Crystal	Symmetry	System	Functional	Remark	Result
CoGeNi<sub>3</sub>Si<sub>3</sub>	R3, No. 146	+3% biaxial strain in the (0001) plane, other dimensions held	DFT-HSE06	-	N(E) within ~0.2 eV of E<sub>F</sub> 0.218 states/eV per atom; energy relative to the unstrained structure 26.11 meV per atom; average of the two in-plane principal stresses (tension taken as positive) 11.40 GPa
CoMn<sub>3</sub>Pt<sub>4</sub>	C2/m, No. 12	-	DFT-PBEsol	not the ground state	N(E) within ~0.2 eV of E<sub>F</sub> 0.930 states/eV per atom; spin polarisation of the electronic states near the Fermi level 27.45 %; maximum local spin moment 3.534 μB
L10 RhTi	-	+1.5% uniaxial strain along [001]	DFT (LDA)	doubtful: the average over energy may be far from the value at the Fermi level itself, and can even change the other way	N(E) within ~0.2 eV of E<sub>F</sub> 1.210 states/eV per atom
Li2CaAg2Sb2	R-3m	on the lattice of Li2CaAg2As2	DFT-HSE06	-	N(E) within ~0.2 eV of E<sub>F</sub> 0.128 states/eV per atom
Mo<sub>2</sub>O<sub>6</sub>TiV	R3, No. 146	-2% uniaxial strain along [0001]	DFT-PBEsol	doubtful	N(E) within ~0.2 eV of E<sub>F</sub> 0.493 states/eV per atom; spin polarisation of the electronic states near the Fermi level -42.16 %; maximum local spin moment 1.135 μB; energy relative to the unstrained structure 2.558 meV per atom; applied uniaxial stress (σ > 0 for tension) -4.038 GPa
Ti4Si3Ge	P2/m	+4.5% uniaxial strain along [100]	DFT-PBEsol	-	N(E) within ~0.2 eV of E<sub>F</sub> 0.571 states/eV per atom; applied uniaxial stress (σ > 0 for tension) 4.772 GPa
PdRuSi	P4/nmm, No. 129	-	DFT-HSE06	-	N(E) within ~0.2 eV of E<sub>F</sub> 0.526 states/eV per atom
Ba2IrO6	Fm-3m	+4.5% biaxial strain in the (110) plane	HISS	doubtful: the cells may be in different spin or electronic states, so their differences needn't come from the stated change	N(E) within ~0.2 eV of E<sub>F</sub> 0.380 states/eV per atom; energy relative to the unstrained structure 7.000 meV per atom; average of the two in-plane principal stresses (tension taken as positive) 3.569 GPa
IrNi<sub>6</sub>	R-3m, No. 166	-	GAM	-	N(E) within ~0.2 eV of E<sub>F</sub> 1.663 states/eV per atom; spin polarisation of the electronic states near the Fermi level -74.46 %; maximum local spin moment 0.799 μB
Co<sub>4</sub>Hf<sub>5</sub>Nb	P4/mmm, No. 123	-	DFT-HSE06	-	N(E) within ~0.2 eV of E<sub>F</sub> 0.390 states/eV per atom; spin polarisation of the electronic states near the Fermi level 28.01 %; maximum local spin moment 1.692 μB
TaMoW6	Cmmm	-	LDA (VWN)	doubtful	N(E) within ~0.2 eV of E<sub>F</sub> 0.414 states/eV per atom
HfNi4S4	I-42m	+1% biaxial strain in the (110) plane	r²SCAN+rVV10	-	N(E) within ~0.2 eV of E<sub>F</sub> 0.826 states/eV per atom; energy relative to the unstrained structure 1.291 meV per atom; average of the two in-plane principal stresses (tension taken as positive) 1.319 GPa
NiTa<sub>5</sub>	P4/mmm, No. 123	-	PBEsol+SOC	-	N(E) within ~0.2 eV of E<sub>F</sub> 1.198 states/eV per atom
Ca2Al3Ga5	Pm	-	DFT-r2SCAN	-	N(E) within ~0.2 eV of E<sub>F</sub> 0.177 states/eV per atom
Pt<sub>3</sub>Zr	I4/mmm, No. 139	-	DFT-PBEsol	-	N(E) within ~0.2 eV of E<sub>F</sub> 0.444 states/eV per atom; average electron speed at the Fermi level 4.158 10⁵ m/s; VRH shear modulus G 106.2 GPa; Hill Young's modulus E<sub>H</sub> 278.4 GPa; stiffness matrix element C11 341.1 GPa; stiffness matrix element C12 198.5 GPa
MnP-type GeNi	-	+2.25% shear strain between [010] and [100]	vdW-DF2	-	N(E) within ~0.2 eV of E<sub>F</sub> 0.325 states/eV per atom
BIr	Cmcm, No. 63	-	DFT-PBEsol	-	N(E) within ~0.2 eV of E<sub>F</sub> 0.117 states/eV per atom
AlPd<sub>2</sub>Y	P6<sub>3</sub>/mmc, No. 194	-	vdW-DF2	-	N(E) within ~0.2 eV of E<sub>F</sub> 0.545 states/eV per atom
NbW5Mo	Fmm2	+2.25% biaxial strain in the (001) plane, other dimensions held	DFT-r2SCAN	-	N(E) within ~0.2 eV of E<sub>F</sub> 0.403 states/eV per atom; average of the two in-plane principal stresses (tension taken as positive) 13.34 GPa
HgNi<sub>2</sub>Sc<sub>3</sub>	P4/mmm, No. 123	-	DFT-r2SCAN	-	N(E) within ~0.2 eV of E<sub>F</sub> 0.685 states/eV per atom
Co<sub>2</sub>Fe<sub>3</sub>MnPd<sub>2</sub>	Amm2, No. 38	at 15 GPa	DFT-PBEsol	doubtful	N(E) within ~0.2 eV of E<sub>F</sub> 0.990 states/eV per atom; spin polarisation of the electronic states near the Fermi level -15.44 %; maximum local spin moment 2.424 μB
LuMn<sub>2</sub>Sn<sub>2</sub>	I4/mmm, No. 139	on the lattice of LuMn2Ge2	DFT-PBEsol	-	N(E) within ~0.2 eV of E<sub>F</sub> 0.513 states/eV per atom; spin polarisation of the electronic states near the Fermi level -20.17 %; maximum local spin moment 1.906 μB
Cu<sub>2</sub>RhTi	I4/mmm, No. 139	+3% uniaxial strain along [100]	r²SCAN-L	-	N(E) within ~0.2 eV of E<sub>F</sub> 0.443 states/eV per atom; average electron speed at the Fermi level 3.630 10⁵ m/s
B19 PdTi	-	-3.6% uniaxial strain along [100], other dimensions held	DFT-PBEsol	-	N(E) within ~0.2 eV of E<sub>F</sub> 1.176 states/eV per atom; average electron speed at the Fermi level 2.880 10⁵ m/s; energy relative to the unstrained structure 17.58 meV per atom; applied uniaxial stress (σ > 0 for tension) -10.98 GPa
Ag4Ni4Bi	I4/mmm	-	DFT-PBEsol	-	N(E) within ~0.2 eV of E<sub>F</sub> 0.975 states/eV per atom; spin polarisation of the electronic states near the Fermi level -6.92 %; VRH shear modulus G 38.31 GPa; Hill Young's modulus E<sub>H</sub> 104.9 GPa; stiffness matrix element C11 200.3 GPa; stiffness matrix element C12 81.66 GPa
Ca3YPt4	I4/mmm	-	DFT-r2SCAN	-	N(E) within ~0.2 eV of E<sub>F</sub> 0.300 states/eV per atom
CoCuNb<sub>5</sub>V	Pmm2, No. 25	-	DFT-HSE06	-	N(E) within ~0.2 eV of E<sub>F</sub> 0.638 states/eV per atom
Bi<sub>3</sub>NiPt	P2<sub>1</sub>/m, No. 11	+1.5% uniaxial strain along [001], other dimensions held	HSE12s	-	N(E) within ~0.2 eV of E<sub>F</sub> 0.412 states/eV per atom
MgSb<sub>4</sub>	P2<sub>1</sub>/c, No. 14	-	DFT-PBEsol	-	N(E) within ~0.2 eV of E<sub>F</sub> 0.169 states/eV per atom; VRH shear modulus G 15.98 GPa; Hill Young's modulus E<sub>H</sub> 41.59 GPa; ν<sub>VRH</sub> 0.301; longitudinal acoustic velocity (polycrystalline average) 3.196 km/s; transverse wave speed c<sub>T</sub> in a polycrystalline solid 1.705 km/s
CaPb<sub>3</sub>	Pm-3m, No. 221	-	DFT-HSE06	doubtful	N(E) within ~0.2 eV of E<sub>F</sub> 0.339 states/eV per atom; average electron speed at the Fermi level 5.908 10⁵ m/s
SnBiS	C2/m	-	vdW-DF-cx	-	N(E) within ~0.2 eV of E<sub>F</sub> 0.250 states/eV per atom
As<sub>4</sub>CaGa<sub>2</sub>Sr<sub>2</sub>	C2/m, No. 12	-	vdW-DF	-	N(E) within ~0.2 eV of E<sub>F</sub> 0.063 states/eV per atom